DFT results

With perturbation theory (r2SCAN), we obtain for Sn3Te2Se (#62) an ε∞ (AMSET input) of 18.4.